Computed values

HSE predicts that a nickel substitutional on iridium (NiIr) in tetragonal YIrAl$_{4}$Si$_{2}$ (P4/mmm, no. 123) (1/4 substitution) has a density of states within about 0.4 eV of the Fermi energy of 0.236 states/eV per atom. r²SCAN gives an iron substitutional on nickel (FeNi) in monoclinic NiAg$_{2}$CuO$_{4}$ (P2/m, no. 10) (1/4 substitution) (remark: doubtful: the cell isn't fully relaxed) a density of states within about 0.4 eV of the Fermi energy of 0.279 states/eV per atom, a spin polarization P close to the Fermi level of -0.12 %, a net spin magnetization integrated over the cell of 13.09 μB and a largest atomic spin magnetic moment of 1.885 μB. HSE predicts that an iridium substitutional on ruthenium (IrRu) in tetragonal Ca$_{2}$RuNiGe$_{2}$ (P$\bar{4}$m2, no. 115) (1/4 substitution) has a density of states within about 0.4 eV of the Fermi energy of 0.416 states/eV per atom. r²SCAN predicts that orthorhombic CoPdPt$_{3}$Ni$_{4}$ (Fmm2, no. 42) has a density of states within about 0.4 eV of the Fermi energy of 0.985 states/eV per atom, a spin polarization P close to the Fermi level of -60.81 %, a largest atomic spin magnetic moment of 2.175 μB and a ΔH$_{mix}$ relative to CoPt$_{4}$Ni$_{4}$ (I4/mmm) and CoPd$_{4}$Ni$_{4}$ (I4/mmm) of -5.020 meV atom⁻¹. HSE12 predicts that Ag6Zn6Sn (C2/m) has a density of states within about 0.4 eV of the Fermi energy of 0.213 states/eV per atom. r²SCAN predicts that a platinum substitutional on nickel (PtNi) in cubic ZrNi$_{4}$Cu (F$\bar{4}$3m, no. 216) (1/16 substitution) has a density of states within about 0.4 eV of the Fermi energy of 0.645 states/eV per atom. HISS predicts that a neutral Sc interstitial in Sc4Sb3Se (Cmmm) (32-atom cell) has a density of states within about 0.4 eV of the Fermi energy of 0.294 states/eV per atom. r2SCAN+SOC predicts that orthorhombic ordered BaLaSb$_{0.5}$As$_{0.5}$ (Cmcm, no. 63) has a density of states within about 0.4 eV of the Fermi energy of 0.959 states/eV per atom and a ΔH$_{mix}$ relative to BaLaSb (I4/mmm) and BaLaAs (I4/mmm) of 15.83 meV atom⁻¹. HSEsol gives a titanium substitutional on zirconium (TiZr) in tetragonal ZrNbSi$_{2}$As$_{2}$ (P4mm, no. 99) (1/4 substitution) a density of states within about 0.4 eV of the Fermi energy of 0.220 states/eV per atom. r2SCAN+SOC predicts that a neutral chlorine vacancy (VCl) in a sheet of RuTlOCl$_{4}$ (28 atoms/cell) has a density of states within about 0.4 eV of the Fermi energy of 0.444 states/eV per atom. r2SCAN+rVV10 gives a sodium substitutional on zirconium (Na$_{Zr}$) in rhombohedral Zr$_{2}$VFe$_{3}$ (R$\bar{3}$m, no. 166) (1/8 substitution) (remark: doubtful) a density of states within about 0.4 eV of the Fermi energy of 0.734 states/eV per atom, a spin polarization P close to the Fermi level of 12.35 %, a net spin magnetization integrated over the cell of 14.01 μB and a largest atomic spin magnetic moment of 2.468 μB. r²SCAN predicts that a nickel substitutional on platinum (NiPt) (next to 3 Mg and 6 Sn) in hexagonal MgPtSn (P$\bar{6}$2m, no. 189) (1/9 substitution) has a density of states within about 0.4 eV of the Fermi energy of 0.329 states/eV per atom. AM05 predicts that Na4TcO5 (I4) has a density of states within about 0.4 eV of the Fermi energy of 0.481 states/eV per atom. OFR2 predicts that a neutral lanthanum vacancy (VLa) (3-fold site) in orthorhombic La$_{5}$Ir$_{2}$Sb (Fmmm, no. 69) (32 atoms/cell) has a density of states within about 0.4 eV of the Fermi energy of 0.938 states/eV per atom. AM05 predicts that an aluminum substitutional on germanium (AlGe) in tetragonal CaAu$_{2}$Ge$_{2}$ (I4/mmm, no. 139) (1/10 substitution) has a density of states within about 0.4 eV of the Fermi energy of 0.342 states/eV per atom. DFT-LDA predicts that a neutral tellurium vacancy (VTe) in orthorhombic ordered Cu$_{2}$Te$_{0.5}$Se$_{2.5}$ (Pmmn, no. 59) (40 atoms/cell) has a density of states within about 0.4 eV of the Fermi energy of 0.529 states/eV per atom. r2SCAN+SOC predicts that a lithium substitutional on silver (LiAg) in rhombohedral LaAu$_{4}$AgGa$_{2}$ (R$\bar{3}$m, no. 166) (1/4 substitution) (remark: doubtful) has a density of states within about 0.4 eV of the Fermi energy of 0.345 states/eV per atom. rev-vdW-DF2 predicts that trigonal Pd$_{7}$Cu$_{4}$Ga (P$\bar{3}$m1, no. 164) has a density of states within about 0.4 eV of the Fermi energy of 0.629 states/eV per atom. rev-vdW-DF2 gives a neutral chlorine vacancy (VCl) in orthorhombic ZrBr$_{2}$Cl (Amm2, no. 38) (32 atoms/cell) a density of states within about 0.4 eV of the Fermi energy of 0.654 states/eV per atom. rVV10 predicts that hexagonal Ba$_{6}$GaBi$_{2}$ (P$\bar{6}$2m, no. 189) has a density of states within about 0.4 eV of the Fermi energy of 1.093 states/eV per atom. SG4 predicts that Ag substituting for Pt in PtCu6 (R-3m) (1 in 4) has a density of states within about 0.4 eV of the Fermi energy of 0.306 states/eV per atom. optB88-vdW predicts that monoclinic FePdSb$_{4}$ (P2$_{1}$/c, no. 14) has a density of states within about 0.4 eV of the Fermi energy of 0.654 states/eV per atom. r2SCAN+D3(BJ) gives a gallium substitutional on aluminum (GaAl) (8-fold site) in rhombohedral TiIr$_{2}$RhAl$_{4}$ (R$\bar{3}$m, no. 166) (1/16 substitution) (remark: not the ground state) a density of states within about 0.4 eV of the Fermi energy of 0.442 states/eV per atom, a spin polarization P close to the Fermi level of 57.15 %, a net spin magnetization integrated over the cell of 7.155 μB and a largest atomic spin magnetic moment of 1.170 μB. rev-vdW-DF2 predicts that Sc substituting for Ti (site 2 of 3) in MgTi5Ni6 (C2/m) (1 in 10) has a density of states within about 0.4 eV of the Fermi energy of 0.981 states/eV per atom.